Calculated properties

## Al4CuNi2 (space group R3m)
MACE-MPA-0 (machine-learned potential) results
remark: without LO-TO splitting
highest optical phonon frequency at Γ: 326 cm^-1

## BaO5SnZr (space group C2/c)
rigid-ion Morse (force field) results
remark: without LO-TO splitting
highest optical phonon frequency at Γ: 891 cm^-1

## Al5As2B2P5 (space group Imm2)
MACE-MPA-0 (machine-learned potential) results
remark: without LO-TO splitting
highest optical phonon frequency at Γ: 463 cm^-1

## Ca6SnSiO2 (space group P4/mmm)
DFT-PBEsol results
remark: without LO-TO splitting
highest optical phonon frequency at Γ: 366 cm^-1

## C2In2VZr3 (space group P3m1)
DFT-PBEsol results
remark: without LO-TO splitting
highest optical phonon frequency at Γ: 608 cm^-1

## AsSc4SnTe2 (space group P2/m)
DFT-PBEsol results
remark: without LO-TO splitting
highest optical phonon frequency at Γ: 247 cm^-1

## N4RuW3 (space group Fmm2)
SevenNet-l3i5 (machine-learned potential) results
remark: without LO-TO splitting
highest optical phonon frequency at Γ: 623 cm^-1

## HgZn6S7 (space group R3m)
PET-OMat-S+D3(BJ) (machine-learned potential) results
remark: without LO-TO splitting
highest optical phonon frequency at Γ: 347 cm^-1

## GaPtSr (space group P213)
PET-OMat-S (machine-learned potential) results
remark: without LO-TO splitting
highest optical phonon frequency at Γ: 218 cm^-1

## lutetium (Lu) (space group P63/mmc), -1.5% uniaxial deformation along [11-20]
SevenNet-l3i5 (machine-learned potential) results
remark: without LO-TO splitting
highest optical phonon frequency at Γ: 93 cm^-1

## CoCuPd (space group Imm2)
EAM (force field) results
remark: without LO-TO splitting
highest optical phonon frequency at Γ: 234 cm^-1

## CdF8H4Zn (space group F222)
SevenNet-0+D3(BJ) (machine-learned potential) results
remark: without LO-TO splitting
highest optical phonon frequency at Γ: 1606 cm^-1

## Hf3GaC (space group Pm-3m)
DFT-HSE06 results
remark: without LO-TO splitting
highest optical phonon frequency at Γ: 622 cm^-1

## Bi10HfLa6Nb (space group P-31m)
PET-OMAD-S (machine-learned potential) results
remark: without LO-TO splitting
highest optical phonon frequency at Γ: 150 cm^-1

## AgBiIn2Se2 (space group I-4m2)
PET-MAD-S 1.6 (machine-learned potential) results
remark: without LO-TO splitting
highest optical phonon frequency at Γ: 192 cm^-1

## Al3AsN2 (space group I-4m2), -0.75% (001) biaxial strain
DFT-PBEsol results
remark: without LO-TO splitting
highest optical phonon frequency at Γ: 602 cm^-1

## Cd2S2SeZn (space group P3m1), P = 6 GPa
DFT (LDA) results
remark: without LO-TO splitting
highest optical phonon frequency at Γ: 352 cm^-1

## Ge2In3O14Sr3Ta (space group P321)
DFT-PBEsol results
remark: without LO-TO splitting
highest optical phonon frequency at Γ: 762 cm^-1

## Ti7W5 (space group Cmmm)
PET-OMat-S (machine-learned potential) results
remark: without LO-TO splitting
highest optical phonon frequency at Γ: 250 cm^-1

## BFe5Pb2 (space group I4/mcm)
DFT-PBEsol results
remark: doubtful: it relaxed to a cell whose proportions differ from the given one's by over 8%; without LO-TO splitting
highest optical phonon frequency at Γ: 519 cm^-1

## O6SbY3 (space group R-3)
DFT-PBEsol results
remark: without LO-TO splitting
highest optical phonon frequency at Γ: 552 cm^-1

## As2PdY (space group P4/nmm)
PET-OMat-S (machine-learned potential) results
remark: without LO-TO splitting
highest optical phonon frequency at Γ: 188 cm^-1

## C8H18N2O4 (space group C2/m)
HSE06+D3(BJ) results
remark: without LO-TO splitting
highest optical phonon frequency at Γ: 3170 cm^-1

## PmPo (space group Fm-3m)
DFT-PBEsol results
remark: without LO-TO splitting
highest optical phonon frequency at Γ: 132 cm^-1